Simulation summary

trigonal Bi2CaO6 (No. 162), temperature: 300, carriers: electrons, doping: 19
functional: AMSET in r2SCAN with spin-orbit coupling
electron mobility at 300 K (AMSET): 76 cm2/V·s
thermoelectric power from AMSET for 10¹⁹ electrons/cm³ at 300 K: -159 uV/K
AMSET power factor at 300 K and optimal electron doping: 3.7 μW/(cm K²)

tetragonal MoSc2O6 (No. 136), temperature: 300, carriers: electrons, doping: 19
functional: AMSET in r2SCAN with spin-orbit coupling
electron mobility at 300 K (AMSET): 9 cm2/V·s
thermoelectric power from AMSET for 10¹⁹ electrons/cm³ at 300 K: -414 uV/K
AMSET power factor at 300 K and optimal electron doping: 19.3 μW/(cm K²)

cubic SnZn26O27 (No. 216), temperature: 300, carriers: electrons, doping: 19
functional: AMSET in r2SCAN
electron mobility at 300 K (AMSET): 11 cm2/V·s
thermoelectric power from AMSET for 10¹⁹ electrons/cm³ at 300 K: -441 uV/K
AMSET power factor at 300 K and optimal electron doping: 29.6 μW/(cm K²)

tetragonal Au2Sr5O8 (No. 139), temperature: 300, carriers: electrons, doping: 19
functional: AMSET in r2SCAN with spin-orbit coupling
electron mobility at 300 K (AMSET): 20 cm2/V·s
thermoelectric power from AMSET for 10¹⁹ electrons/cm³ at 300 K: -227 uV/K
AMSET power factor at 300 K and optimal electron doping: 5.1 μW/(cm K²)